Computed values

DFT-HSE06 predicts that ordered Mg₀.₅Hg₀.₅Te(100) [Pmn2₁] (film thickness 4.6 Å) has a calculated VBM–CBM gap of 2.68 eV.

DFT-HSE06 gives a neutral Mg-on-Zn antisite (14-fold site) in Mg5CuZn4 [P4/mmm] (40-atom cell, from the pure elements) (remark: doubtful: it includes the strain energy of another functional's geometry) a formation energy of 0.36 eV.

DFT-r2SCAN predicts that the (010) surface of Ti4TaMn [C2/m] (6.6 Å film) has an electron work function of 4.49 eV.

r²SCAN+D3(BJ) gives ZnTe [R-3m] a harmonic average of the effective mass of holes over crystal directions of 0.359 mₑ. In the lab, ZnTe (F-43m) shows a hole mass of 0.68 m_e.

DFT-r2SCAN gives WMo₂AlN₄(11-20) [P3m1] (film thickness 7.4 Å) an electron work function of 3.84 eV.

DFT-r2SCAN gives L12 TiRh₃(111) (film thickness 13.2 Å) an electron work function of 4.63 eV.

PBEsol+DMFT gives Co₂PtNi₃(0001) [R-3m] (film thickness 12.4 Å) a maximum PM-phase persistent d-shell moment of 1.445 μ_B, a highest instantaneous on-site magnetic moment of the d electrons of 1.826 μ_B and a quasiparticle mass renormalisation of 3.042.

BEEF-vdW gives a film with its surfaces parallel to the (100) planes of PdAuSn₆Sb₂ (approximately 12 Å thick, indexed in the ordered unit cell, with In on the outermost Sn sites) (remark: doubtful: the cells may differ in a second way, such as a distortion that only some of them made, so their differences needn't come from the stated change) a mean density of states in a window of roughly ±0.2 eV centred on EF of 0.409 states/eV per atom.

vdW-DF3-opt1 predicts that MoGe2 [P6222] has a formation energy from the elements of -0.12 eV atom⁻¹.

DFT-PBEsol gives RbK₂V₃Cl₁₈ [Imm2] (remark: doubtful) a harmonic average of the effective mass of holes over crystal directions of 1.571 mₑ.

r²SCAN+SOC predicts that V₅Mo₇(100) [C2/m] (film thickness 6.5 Å) (remark: doubtful: it includes the strain energy of another functional's geometry) has a surface energy of 3.11 J/m².

DFT-PBEsol gives Ba₄Pd₅Rh₃Cd₄ [Cm] a volume of 24.6 Å³ per atom.

HSE06+D3(BJ) predicts that a free-standing 2D crystal of Nb₂Sn₃S₁₀ [C2/m] (thickness 1 layer) has an E_vac − E_CBM of 5.51 eV.

DFT-HSE06 gives melilite-type Ba₂CuGe₂O₇(100) (film thickness 4.2 Å) a calculated VBM–CBM gap of 3.39 eV.

r²SCAN+SOC gives Co₂Pt₃ [I4/mmm] a mean density of states in a window of roughly ±0.2 eV centred on EF of 0.772 states/eV per atom, a largest atomic spin magnetic moment of 2.150 μ_B and a maximum on-site orbital magnetic moment (absolute value) of 0.077 μ_B.

DFT (LDA) gives VMo₂(001) [C2/m] (film thickness 17.4 Å) an electron work function of 5.08 eV.